formula, case, method, remark, result
w-Al0.75Sc0.25N with 4.17% of the anion sites occupied by C and 4.17% by O, "zero stress, single Al36Sc12C2N44O2 SQS, lowest-energy unconstrained switching path found, 48 f.u. reversed", GGA-PBEsol, not checked against measurements, "transition-state energy for polarization switching, relative to the initial polar state 60.5 meV per formula unit"
"amorphous InGaZnO4 slab, bare before O was replaced by 2 Br at 3.4 per nm²", "recoil ejection of InBr from the surface, InBr launched outward along the surface normal with 8.879 eV, all its atoms at one velocity, 3 In-O and 2 In-Br surface bonds, In 1.86 Å below the highest atom, 1.16 nm² cell at 0 K, single run, the outgoing fragment being the kicked atoms with any ligands still hanging on, minus any that broke away", r2SCAN molecular dynamics, a learned potential made the glass, kinetic energy associated with the fragment's normal velocity at 20.04 fs 7.67 eV; kinetic energy associated with the fragment's normal velocity at 38.04 fs 6.11 eV; kinetic energy associated with the fragment's normal velocity at 59.04 fs 4.54 eV; kinetic energy associated with the fragment's normal velocity at 86.04 fs 3.13 eV; kinetic energy associated with the fragment's normal velocity at 116.04 fs 2.18 eV; kinetic energy associated with the fragment's normal velocity at 152.04 fs 1.50 eV
the reaction SiFCH3* → CH3* + SiF* on Si-terminated ZrSi2(021) (axes c < a < b), -, optB88-vdW//rev-vdW-DF2, not checked against measurements, reaction energy at infinite separation of the adsorbed species -0.43 eV
single Mo adatom on Al(111) with Si in a quarter of its top layer, -, r2SCAN+rVV10, "the adatom is metastable, as it's lower once it enters or rearranges the surface; the added element's arrangement is assumed", energy change for site exchange with a surface atom -1.732 eV
polar orthorhombic Hf0.5Zr0.5O2 (space group 29) with cation-site Ba at 3.12% and compensating O vacancies on 1.56% of the O sublattice, "-2% biaxial strain relative to the polar phase's (001) plane, lowest-energy orientation for this phase, one Zr16Hf15BaO63 SQS cell", r2SCAN+rVV10, not checked against measurements, pseudocubic short-axis length 4.942 Å; intermediate axis length of the pseudocubic unit cell 5.167 Å; pseudocubic long-axis length 5.289 Å
OH-covered (0001) face of α-Al2O3 bearing 15.3 bridging OH groups per square nanometre, "ordered monolayer of the aminosilane C16H34F3NSi (O-H* + R-SiMe2(NMe2) → O-SiMe2R* + HNMe2, R = 12,12,12-trifluorododecyl), 2-molecule cell, 3.41 molecules/nm²", rev-vdW-DF2, this kind of calculation missed its lab check; such changes were mostly too negative, "ΔΦ (vacuum level shift, no band bending) 2.14 eV"
"amorphous mixed oxide of indium, gallium and zinc in the atomic proportions 3:1:2", "O atom (neighbours Ga at 1.92 Å (which has 5 O), Zn at 2.07 Å (4 O), In at 2.12 Å (4 O), Zn at 2.25 Å (5 O); 3.31 Å from the defect) at an O vacancy (charge 0; the missing O was bonded to 3 In; nearest metals In at 1.9 Å, In at 1.9 Å, In at 2.3 Å, Zn at 3.5 Å and Zn at 3.5 Å)", HSE06 ΔSCF on r2SCAN geometries, not checked against measurements; a learned potential made the glass, O 1s binding energy relative to the average for oxygen in the defect-free film 0.41 eV
TiN(111) with a mixed O/OH termination (O:OH = 2:1) filling all sites of the next N layer, "Cl atom (in Cl3Ti; bonded to Ti; one of 3 alike) of the adsorbed product of the step O-H* + TiCl4 → O-TiCl3* + HCl, θ = 1.08 nm⁻²", r2SCAN on r2SCAN+rVV10 geometries, an idealized termination; the product may have lower forms, "net Bader charge of the chlorine atom in the ground state -0.52 e; Bader charge on core-ionised Cl, counting the hole's positive charge 0.04 e; screening electrons gained by the adsorbate with the core hole (Bader count, which overstates charge transfer) 0.69"
otherwise adsorbate-free Si(001)-(2×1) slab containing rebonded SB steps, "reaction SiH2CH3* → SiH2* + CH3* (decomposition of an adsorbed fragment; the group's CH3 moves to a surface Si atom that is two bonds from its site, and its Si atom bonds to a surface Si atom that is bonded to its site) at two neighbouring rebonded atoms at a step's foot (Si-SiH2CH3 and Si-H), periodic surface cell, 4.73 nm²", transition-state theory on rev-vdW-DF2//r2SCAN+rVV10, "r2SCAN+rVV10 missed its lab check on barriers; a bare dimer is flat rather than buckled in some state; its electronic state is in doubt; the steps were kept buckled, though a level form with spins is lower in some methods", "log10 of the rate coefficient for crossing the barrier, in s⁻¹, at 400 °C 4.1; log10 of the rate coefficient for crossing the barrier, in s⁻¹, at 600 °C 5.8; log10 of the rate coefficient for crossing the barrier, in s⁻¹, at 800 °C 6.9; log10 of the rate coefficient for crossing the barrier, in s⁻¹, at 1000 °C 7.7"
polar orthorhombic (Pca21) HfO2 with Ba on 6.25% of the cation sites and compensating vacancies on 3.12% of the O sites, "(111) film at -2% biaxial strain, one quasi-random Hf30Ba2O62 cell", r2SCAN+rVV10, -, effective coordination number around Ba 6.7; mean bond length at Ba sites 2.583 Å; effective coordination number around Hf 6.5; mean bond length at Hf sites 2.111 Å; effective coordination number around O 3.2; mean bond length at O sites 2.112 Å
gaseous MgCl(NiPr2), name: chloro(diisopropylamido)magnesium, binary-encounter-Bethe (BEB) theory on Hartree-Fock orbitals with an ωB97M-V threshold, not checked against measurements, Maxwellian electron-impact ionization rate coefficient at T_e = 2 eV 7.7e-16 m³/s; Maxwellian electron-impact ionization rate coefficient at T_e = 3 eV 5.2e-15 m³/s; Maxwellian electron-impact ionization rate coefficient at T_e = 5 eV 3.2e-14 m³/s; Maxwellian electron-impact ionization rate coefficient at T_e = 10 eV 1.6e-13 m³/s
m-hafnium(IV) oxide, "complex formed by hafnium-site magnesium and oxygen-site sulfur (Mg_Hf–S_O), charge +1, spin 1/2, on the O site with 3 Hf at a mean 2.08 Å, about C1 symmetry, nucleus: O with 3 Hf at 2.10 to 2.18 Å and 1 Mg at 2.13 Å, 2.92 Å from the atom with the most spin", HSE06 hybrid DFT, "this charge is never the stable one; the sign means little, as η is near 1", ¹⁷O quadrupole coupling constant 1.23 MHz; electric field gradient asymmetry parameter 0.95